- CdSiCl6 [R-3]: GGA-PBEsol enthalpy of formation -1.04 eV per atom
- Mo5Ti3 [P4/mmm]: r²SCAN enthalpy of formation -0.12 eV per atom
- PbHgS2 [P4/mmm]: r²SCAN enthalpy of formation -0.35 eV per atom
- ordered Mg0.5Cd0.5S0.5Te0.5 [R3m]: SCAN enthalpy of formation -0.91 eV per atom